ωB97M-V//r²SCAN+rVV10 gives the reaction O-H* + HfCl4 → O-HfCl3* + HCl at a full inhibitor layer of (dimethylamino)trimethylsilane (bound by SiMe3(NMe2) + H* → SiC3H9* + C2H7N; 2.7 per nm²) on model native oxide of Mo: a-MoO3, 4.1 OH nm⁻² (lateral cell area: 1.46 nm²) (remark: not checked against measurements; a surface atom is drawn up, over an unknown barrier; from a constrained structure, not a true saddle; one patch of a glass that a learned potential made; the products lie above the transition state) a transition-state energy referenced to the reactants at infinite separation of -0.46 eV and an increase in TS energy caused by the inhibitor, relative to the uninhibited surface, each at its best site of -0.02 eV.

PBE0-D3(BJ) predicts that the gas-phase reaction V(iBu)4 → V(iBu)3 + iBu has a bond strength as the dissociation enthalpy at T = 298 K of 177.9 kJ mol⁻¹ and a reaction entropy at a temperature of 298 K and a pressure of 1 bar of 195 J/(mol K).

r²SCAN with semicore states gives an O atom (bonded to 1 In and 2 Ga at 1.83 to 2.17 Å) in amorphous In-Ga oxide (In:Ga = 1:2) (defect-free, quenched sample 2) (remark: such values missed their lab check; a learned potential made the glass) a C_Q(¹⁷O) of 4.94 MHz.

r²SCAN+rVV10 gives the reaction N-H* + MoF6 → N-MoF5* + HF on amorphous Si2N2O with surface coverages of 1.7 nm⁻² for NH2, 3.4 nm⁻² for OH and 3.4 nm⁻² for NH (lateral cell area: 1.18 nm²) (remark: not checked against measurements; its edge-sharing tetrahedra may be unusually reactive; one patch of a glass that a learned potential made; other bonds change too; the slab has a lower form) a reaction energy including product desorption, relative to the separated reactants of 0.04 eV.

DFT (r2SCAN) predicts that substitutional Zn on the Ti site in rutile TiO2 (charge -2, atom: Ti with 6 O at 1.88 to 2.00 Å, 2.9 Å from the defect) has a ground-state partial charge on titanium from Bader analysis of 2.34 e and a change in Ti Bader charge relative to the perfect crystal of -0.01 e.

CCSD(T)//ωB97X-D3(BJ) predicts that the gas-phase dissociative ionization e⁻ + BMe(OH2) → B(OH2) + CH3⁺ + 2 e⁻ (remark: not checked against measurements) has a thermochemical threshold at 0 K of 13.72 eV.

rev-vdW-DF2 gives the elementary step CHCHCHCHC* + O* → CCHCHCHC* + OH* on Ir(211) (remark: the barrier may be far too high, as the path may not begin at the reactant's lowest pose) a C-H bond length in the transition state (breaking bond) of 1.40 Å, a length of the forming H-O bond in the transition state of 1.24 Å, a ν_imag of the transition state (magnitude, slab frozen) of 1580 cm-1, a net Bader charge on the adsorbate in the activated complex of -1.17 e and a ZPE correction to the forward barrier of -0.14 eV.

scalar-relativistic r²SCAN gives a pair of neutral As and Rb atoms in vacuum (lowest electronic state identified) a HOMO level at 0.3 Å separation of -4.10 eV, a HOMO level at 0.35 Å separation of -4.34 eV, a HOMO level at 0.4 Å separation of -2.31 eV, a HOMO level at 0.45 Å separation of -3.59 eV, a HOMO level at 0.5 Å separation of -4.20 eV and a HOMO level at 0.6 Å separation of -3.80 eV.